{"compound": "Sc5Co2Ir", "space_group": "I4/mcm", "method": "DFT-r2SCAN", "largest spin magnetic moment in an atom-centered sphere [μ_B]": 0.81}
{"compound": "caesium manganese chloride", "space_group": "#166", "method": "r2SCAN + SOC", "magnetic anisotropy energy density [MJ/m³]": -0.10, "magnetic anisotropy energy (MAE) [meV per magnetic atom]": -0.087}
{"compound": "SrNiPdP₂", "space_group": "#119", "method": "DFT-r2SCAN", "Ni 3d PDOS per atom integrated over occupied states": 9.0, "band center ε_3d − EF of occupied Ni states [eV]": -1.72, "Pd 4d PDOS per atom integrated over occupied states": 9.3, "band center ε_4d − EF of occupied Pd states [eV]": -3.87, "P 3p PDOS per atom integrated over occupied states": 3.9, "band center ε_3p − EF of occupied P states [eV]": -4.31}
{"compound": "Sc₅CS₄", "space_group": "#139", "method": "DFT-r2SCAN", "lightness (L*)": 57, "color coordinate a*": -1, "colour coordinate b*": 7, "CIE 1976 a,b chroma": 7}
{"compound": "CsKGa₂H₈", "space_group": "#148", "method": "DFT-r2SCAN", "unsigned quadrupole coupling constant (QCC) of K [MHz]": 0.423, "frequency of the uppermost K NQR line [MHz]": 0.212, "Vzz(Ga) [×10²¹ V/m²]": 0.95, "Ga quadrupolar asymmetry parameter ηQ": 0.00, "unsigned quadrupole coupling constant (QCC) of Ga [MHz]": 3.94, "frequency of the uppermost Ga NQR line [MHz]": 1.97}
{"compound": "K₃La₂AcS₆", "space_group": "#12", "method": "r2SCAN+rVV10", "energy above hull (E_hull) [meV per atom]": 2, "cohesive energy Ec [eV atom⁻¹]": 4.99, "volumetric mass density [g cm⁻³]": 3.84, "formation enthalpy with spin-orbit coupling [eV atom⁻¹]": -2.198}
{"compound": "Sr₂RhIrIn₄", "space_group": "#38", "method": "DFT-r2SCAN", "average Sr Bader charge [e]": 1.35, "average Rh Bader charge [e]": -1.20, "average Ir Bader charge [e]": -1.53, "average In Bader charge [e]": 0.01}
{"compound": "Eu₂Ge₂Se₅", "space_group": "#14", "method": "DFT-HSE06", "calculated minimum direct energy gap [eV]": 1.42}
{"compound": "Sr2CoWO6", "space_group": "P-1", "method": "r2SCAN+U shifted to the HSE06 gap", "n (λ = 589 nm, E at 35° to c)": 2.23, "n (λ = 589 nm, E at 23° to a)": 2.23, "refractive index at 589 nm in a direction 60° from the b axis": 2.24}
{"compound": "Ti₅MnFe₆", "space_group": "#71", "method": "DFT-r2SCAN", "ωp [eV]": 3.63, "rms electron group velocity at EF [×10⁵ m/s]": 2.77, "ρ0λ product [×10⁻¹⁶ Ω m²]": 12.1, "lowest free-carrier plasma energy [eV]": 3.36, "maximum Drude plasma frequency [eV]": 3.98, "ρ × λ (best axis) [×10⁻¹⁶ Ω m²]": 10.5}
{"compound": "LaRuGa", "space_group": "#62", "method": "DFT-r2SCAN", "absorptive part ε2 of the interband dielectric function averaged from 800 to 2500 nm": 31}
{"compound": "TlGa₃Cl₈", "space_group": "#12", "method": "r2SCAN+rVV10", "electron effective mass at 8° from [101] [mₑ]": 1.2, "effective mass of electrons along the crystallographic b axis [mₑ]": 1.4, "electron effective mass at 7° from [101̄] [mₑ]": 1.5}